Calculated properties

compound; system; functional; remark; log10 of the upper-bound rate coefficient in s⁻¹ (300 °C, 100 Pa N2 buffer gas)
gas-phase reaction CF3C(O)CCOH → CF3C(O)CCO + H; -; a collision-limit estimate on PBE0-D3(BJ) with Lindemann falloff; not checked against measurements; -7.8
gas-phase reaction Al(CH2CHCH2)Cl2 → AlCl2 + CH2CHCH2; -; a collision-limit estimate on ωB97M(2)//PBE0-D3(BJ) with Lindemann falloff; not checked against measurements; -7.2
the gas-phase reaction Ru(dmbd)(CO)3 → Ru(dmbd)(CO)2 + CO; dmbd: 2,3-dimethylbutadiene; a collision-limit estimate on ωB97M-V//PBE0-D3(BJ) with Lindemann falloff; not checked against measurements; 3.8
the gas-phase reaction CH3CH2CH2N(CH3)CH3 → CH3N(CH2)CH3 + C2H5; -; a collision-limit estimate on r2SCAN-D4//PBE0-D3(BJ) with Lindemann falloff; not checked against measurements; -6.3
gas-phase reaction SiCl3N(C(CH3)(NCH(CH3)2))(CH(CH3)2) → SiCl3N(C(CH3)(NCH(CH3)2))(CHCH3) + CH3; -; a collision-limit estimate on r2SCAN-D4//PBE0-D3(BJ) with Lindemann falloff; not checked against measurements; -5.4
gas-phase reaction cyclo[CH(SiCl3)CHCHCHCH] → cyclo[C(SiCl3)CHCHCHCH] + H; -; a collision-limit estimate on ωB97M(2)//PBE0-D3(BJ) with Lindemann falloff; not checked against measurements; -14.5
the gas-phase reaction CH3NC(CH3)NCH2 → CH3C(N)NCH2 + CH3; -; a collision-limit estimate on CCSD(T)//PBE0-D3(BJ) with Lindemann falloff; not checked against measurements; -9.7
gas-phase reaction Al(CH3CH(CH2)CH3)Cl2 → Al(CH3CH(CH2)CH3)Cl + Cl; -; a collision-limit estimate on ωB97M-V//PBE0-D3(BJ) with Lindemann falloff; not checked against measurements; -29.3